| compound | space group | system | functional | remark | result |
|---|---|---|---|---|---|
| one adsorbed Zr atom on an Au(111) substrate | - | - | DFT-PBEsol | the same calculation in r2SCAN+rVV10 missed its lab check on metal adatoms; the adatom is metastable, as it's lower once it enters or rearranges the surface | ΔE_ads from the free atom (negative = exothermic) -5.437 eV |
| a-InGaZnO4 (6.9 OH/nm²) | - | band of the bend of OH bonded to Ga (mixed with the rock of CH3 bonded to Si; one mode per cell) at the reacting site after the step O-H* + SiMe3(NMe2) → O-SiMe3* + HNMe2, supercell cross-section 1.2 nm² | DFT-PBEsol | such values missed their lab check in r2SCAN+rVV10; one small patch, and a learned potential made the glass; the product may have lower forms | ν̃_harm 834 cm⁻¹ |
| gas-phase dissociative ionization e⁻ + FeCpEt(CO)2 → FeCpEt(CO)⁺ + CO + 2 e⁻ | - | - | r2SCAN-D4//ωB97X-D3(BJ) | not checked against measurements | thermochemical threshold at 0 K 8.44 eV |
| (Ba, Mo):ZrO2, antipolar orthorhombic Pbca, Ba/(all cations) = 3.12%, Mo/(all cations) = 3.12% | - | zero stress, one Zr30BaMoO64 special quasirandom structure (SQS) | HSE06 on r2SCAN+rVV10 geometries | not checked against measurements | relative energy (polar Pca2_1 phase = 0) -6.7 meV per formula unit |
| bare, unpassivated (10-10) AlN | - | C atom (in CH3; bonded to 3 H, and to Al of the surface) of reacted AlMe2(OiPr) (split into C4H10AlO (on Al and N) and CH3 (on Al)), surface concentration Γ = 0.59 nm⁻² | PBEsol ΔSCF on r2SCAN+rVV10 geometries | its lab check passed, but had no case like this; other products may be lower | binding energy Eb of the carbon 1s level with respect to the vacuum level of the surface without adsorbates (calibrated to one measured line) 287.83 eV |
| pristine α-Al2O3(1-102) | - | C atom (bonded to 2 H, O and C) of intact adsorbed EtOH, surface concentration Γ = 0.82 nm⁻² | r2SCAN+rVV10 | - | d_C-H 1.09 Å; d_C-O 1.44 Å; carbon–carbon bond length 1.51 Å; height above the topmost non-hydrogen atom of the adsorbate-free surface 2.5 Å |
| zinc blende GaAs | - | Ti_i defect, charge q = +2, electron spin 1, symmetry ≈ C_3v | DD-PBE0 on HSE06 geometries | - | integrated spin density summed over all As sites 0.29 electrons; integrated spin density summed over all Ga sites 0.18 electrons; integrated spin density summed over all Ti sites 1.53 electrons |
| bilayer of MoSSe (Se-Mo-S from the bottom) on MoSSe (S-Mo-Se from the bottom) in AbA AbA stacking | - | under 2 GPa of vertical compressive stress, atomic planes lettered upward, capitals mark anions | HSE06-D3(BJ) on r2SCAN+rVV10 geometries | not checked against measurements; sensitive to the layer spacing, which this method didn't relax | relative enthalpy ΔH with respect to AbA BcB stacking 191.26 meV per unit cell |
| zinc blende GaP | - | Si_P defect, charge 0, spin 1/2, about Cs symmetry, nucleus: P with 4 Ga at 2.35 to 2.38 Å, 3.84 Å from the atom with the most spin | r2SCAN on HSE06 geometries | probably depends on the cell's size; sensitive to the k-mesh | ∫(ρ↑ − ρ↓) dV over the atom's Voronoi cell 0.026 electrons |
| dissociation of adsorbed NbCl5 into adsorbed NbCl4 and Cl on the H-covered, Si-terminated NbSi2(10-12) surface (9.8 H nm⁻²) | - | cell cross-section 1.53 nm^2 | RPBE//rev-vdW-DF2 | the surface itself rearranges; the layer rearranges into a higher form than its reference, and a lower one may exist; the reactant is unbound in this method, so this means little | energy barrier for the surface reaction from the adsorbed initial state 0.20 eV |
| breakdown of Hf(NH)Br3 already adsorbed on Hf/N-terminated HfN(100) into HfBr3* and NH* | - | - | optB88-vdW//rev-vdW-DF2 | this method puts whole depositions too far uphill | energy of reaction with all species adsorbed separately 2.20 eV |
| a Ga vacancy with added 2 H near the interface of Al2O3 on GaN(0001) | - | 3.4 Å into the GaN from interface 1, the Ga face, (0001), of GaN against Al2O3 | DFT-r2SCAN | one site in one model; the defect moves or rebonds away from this site; includes a wider rearrangement of the stack; not checked against measurements | energy change upon passivation, with atoms supplied by or released as H2 molecules and the Fermi energy at the center of the GaN bandgap (negative when exothermic) -5.00 eV |
| 4H-SiC slab with a bare (11-20) face | - | intact adsorbed SiMe3Cl, surface concentration Γ = 0.93 nm⁻² | r2SCAN on r2SCAN+rVV10 geometries | at best metastable, as a reacted form is lower | change in vacuum level on adsorption (after minus before) -1.41 eV |
| fluorinated monoclinic HfO2(-111), with 18.3 F per nm² | - | surface F atom (bonded to Hf; 0.5 Å below the adsorbate-free surface's top heavy atom) beside intact adsorbed trisilylamine, coverage 0.76 per nm² | HSE06 ΔSCF on r2SCAN+rVV10 geometries | its lab check passed, but had no case like this; the surface is metastable, as it has a lower form; a bond of the surface opens | binding energy Eb of the fluorine 1s level with respect to the vacuum level of the surface without adsorbates (calibrated to one measured line) 691.12 eV |
| W(110) with half a monolayer of O adsorbed at three-fold hollows in a (2×1) pattern | - | Mo atom (in ClMoO2; bonded to 2 O and Cl, and to O and W of the surface) of the adsorbed product of the step MoO2Cl2 → MoO2Cl* + Cl*, surface concentration Γ = 0.88 nm⁻² | r2SCAN ΔSCF on r2SCAN+rVV10 geometries | not checked against measurements; the product may have lower forms; less sure for a transition metal in a compound | work-function-corrected Mo 3d5/2 BE shift (adsorbate-free surface Φ added) relative to Mo coordinated by 2 O and 2 Cl in gas-phase MoO2Cl2 -5.05 eV; initial-state ΔBE of Mo 3d5/2 (reference: Mo bonded to 2 O and 2 Cl in MoO2Cl2 vapor, work function of the adsorbate-free surface added) -1.00 eV; final-state (screening) part of the Mo 3d5/2 shift (relative to Mo bonded to 2 O and 2 Cl in gaseous MoO2Cl2, after adding the adsorbate-free surface's work function) -4.05 eV |
| single interstitial Ta atom in a-Ni60Nb40 | - | relaxation started from the biggest holes in the network, averaged over sites | DFT-r2SCAN | this method missed its lab check; a learned potential made the glass; single hops understate the barrier to diffusion | lowest single-hop migration barrier 1.63 eV |
| near-interface In vacancy at HfO2 on In-terminated InAs(001) | - | 6.7 Å into the InAs from interface 2, the lower cation-terminated (001) face of InAs against HfO2, at a site bonded to 4 As | DFT-r2SCAN | one site in one model; one charge is only metastable; the defect moves or rebonds away from this site; the same calculation in HSE06 missed its lab check | trap energy ET − EV for the +3/+2 transition, with respect to the InAs valence band 0.29 eV; trap energy ET − EV for the +3/+1 transition, with respect to the InAs valence band -0.13 eV; trap energy ET − EV for the +2/+1 transition, with respect to the InAs valence band -0.54 eV; trap energy ET − EV for the +1/0 transition, with respect to the InAs valence band 0.55 eV; trap energy ET − EV for the +1/-3 transition, with respect to the InAs valence band 0.36 eV |
| gas-phase oxygen transfer Ru(CH3)Cp(CO) + N2O → RuO(CH3)Cp(CO) + N2 | - | - | PBE0-D3(BJ) on a saddle from the learned potential OrbMol-v2 | not checked against measurements; DFT didn't confirm this saddle; a far lower saddle may exist | relative electronic energy of the TS of elementary step 2 of 2, triplet path, referenced to infinitely separated reactants 61.1 kJ mol⁻¹ |
| Si-N bond breaking by H2PO4⁻(aq) in SiCN modeled as a Si(CH3)3-NHSiH3 cluster | - | direct mechanism with no adduct intermediate, 3 additional explicit waters, etchant concentration 1 mol/L | PBE0-D3(BJ)/SMD//B3LYP-D4 | this method missed its lab check; ωB97M-V's Si-N barriers are far below those from measured etch rates | ΔG‡ at 25 °C (maximum rise in G from the reactants or any prior minimum) 88.2 kJ mol⁻¹; base-10 logarithm of the per-bond Eyring rate in s⁻¹ at 25 °C and an etchant concentration of 1 mol L⁻¹ -2.7 |
| a-InGaZnO (In:Ga:Zn = 1:4:1) | - | O atom (neighbours Ga at 1.88 Å (which has 4 O), Ga at 1.93 Å (4 O), In at 2.31 Å (6 O); 2.22 Å from the defect) at an O vacancy (charge +2; the missing O was bonded to 1 Ga and 2 Zn; nearest metals Ga at 2.2 Å, Zn at 2.4 Å, Zn at 2.6 Å, Ga at 3.2 Å and Ga at 3.5 Å) | DFT-r2SCAN | such values missed their lab check; a learned potential made the glass; includes a lasting rearrangement of the glass | ¹⁷O NMR quadrupolar coupling parameter C_Q -5.26 MHz; η (EFG) 0.81 |
| regular As-As bond with an added O atom near the Al2O3/As-terminated GaAs(001) interface | - | 1.0 Å deep in GaAs, interface 1, top As-terminated GaAs(001)/Al2O3 interface | DFT-r2SCAN | one site in one model; one charge is only metastable; the passivant doesn't stay bonded at the defect; the defect moves or rebonds away from this site; includes a wider rearrangement of the stack; the same calculation in HSE06 missed its lab check | trap energy ET − EV for the +2/0 transition, with respect to the GaAs valence band -0.39 eV; trap energy ET − EV for the +1/0 transition, with respect to the GaAs valence band -0.94 eV; trap energy ET − EV for the 0/-1 transition, with respect to the GaAs valence band 0.87 eV; trap energy ET − EV for the -1/-2 transition, with respect to the GaAs valence band -0.07 eV |
| diamond cubic Si | Fd-3m | Te on Si's site next to Zn on Si's site, charge +1, spin 1/2, about Cs symmetry, nucleus: Si with 3 Si at 2.32 to 2.36 Å and 1 Zn at 2.39 Å, with the most spin, mean of 2 alike | DD-PBE0 on HSE06 geometries | probably depends on the cell's size; the isotropic part lacks core polarization | ²⁹Si a_iso -31.7 MHz; silicon-29 dipolar hyperfine coupling constant (A∥ − A_iso)/2 -15.7 MHz |
| CH3OH* → CH3* + OH* on CH2CHCH2-precovered Ir(211) (1.8 CH2CHCH2/nm²) | - | cell cross-section 1.09 nm^2 | RPBE//rev-vdW-DF2 | - | energy barrier for the surface reaction from the adsorbed initial state 1.57 eV; reverse activation barrier from the separately adsorbed products 2.60 eV; ETS relative to the gas-phase reactant 1.59 eV; transition-state energy relative to that on the clean surface, both referenced to the gas phase 0.26 eV |
| amorphous In-Ga-Zn oxide (In:Ga:Zn = 1:3:2) | - | O atom (bonded to 1 In, 1 Ga and 1 Zn; 2.95 Å from the defect) at interstitial H (charge -1; as H on metal; nearest metals Zn at 1.7 Å, Zn at 1.7 Å, Ga at 2.6 Å, Ga at 3.0 Å and Zn at 3.6 Å) | LAK on r2SCAN geometries | such values missed their lab check; a learned potential made the glass; usually not the lowest form at this charge | ¹⁷O NMR quadrupolar coupling parameter C_Q 5.13 MHz |
| interstitial copper near the interface between amorphous Al2O3 and the underlying amorphous InGaZnO4 | - | 1.2 Å into the amorphous InGaZnO4 from interface 1, bonded to 4 O at charge +3, bonded to 3 O at charge +1, Fermi level at the VBM of amorphous InGaZnO4, against fcc Cu | DFT-r2SCAN | one site in one model; not checked against measurements | ΔEf, charge state +2 -2.08 eV; ΔEf, charge state +1 -0.97 eV |
| gaseous CF2ClBr | - | name: bromochlorodifluoromethane | binary-encounter-Bethe (BEB) theory on G0W0 levels//ωB97X-D3(BJ) | not checked against measurements | electron energy at the ionization cross section maximum 82 eV |
| AlH(CH3) adsorbate on Ni2Al3(10-11), Al-terminated | - | - | r2SCAN+rVV10//rev-vdW-DF2 | the same calculation in rev-vdW-DF2 missed its lab check | energy of formation from Al(s) and CH4(g) -0.32 eV |
| ZrN | Fm-3m | Fe migration by the interstitial mechanism | DFT-r2SCAN | - | QB(Fe, TS) from Bader charge analysis -0.07 e; magnetic moment of Fe at the transition state 0 μ_B; saddle-point relaxation volume 16.1 Å3; shortest Fe–N separation in the transition-state geometry 1.87 Å; shortest Fe–Zr separation in the transition-state geometry 2.02 Å |
| diamond-cubic Ge | Fd-3m | Va_Ge-As_Ge, at the measured lattice, charge 0, spin 1/2, about Cs symmetry, nucleus: As with 3 Ge at 2.48 Å, part of the defect, 3.62 Å from the atom with the most spin | DFT-HSE06 | probably depends on the cell's size; sensitive to the k-mesh; rough, as it's sensitive to the k-mesh; the isotropic part lacks core polarization; in a test radical the isotropic part was over 25% off the all-electron value | isotropic hyperfine coupling to arsenic-75 1.35 MHz; ⁷⁵As anisotropic hyperfine constant b (A∥ = a + 2b) -0.76 MHz |
| single-layer Ga2O3 with an α-In2Se3-type structure | - | geometry optimized from a polar guess, CN 4 metal at the bottom and CN 6 metal at the top | r2SCAN+rVV10 | not checked against measurements | absolute K-point VBM position (referenced to the vacuum above) -8.976 eV; vacuum-aligned CBM at the Gamma point (top-side vacuum reference) -7.047 eV |
| cubic diamond (C) | - | Zn_C defect, charge -1, spin 1/2, about C3v symmetry, nucleus: C with 4 C at 1.51 to 1.56 Å, 4.15 Å from the atom with the most spin, mean of 3 alike | r2SCAN on HSE06 geometries | in a test radical the isotropic part was over 25% off the all-electron value | isotropic HFCC for ¹³C 4.45 MHz; ¹³C anisotropic hyperfine parameter b (A∥ = a + 2b) 2.05 MHz |
| θ_O = 0.5 ML on Mo(110), threefold hollow sites, (2×1) | - | band of the wag of NH2 bonded to Mo and N (one mode per cell) at the reacting site after the step N2H4 → NHNH2* + H* (N2H4 dissociates at a bond to H), supercell cross-section 1.1 nm² | DFT-PBEsol | not checked against measurements; the product may have lower forms | out-of-plane IR intensity per cell 10 km/mol |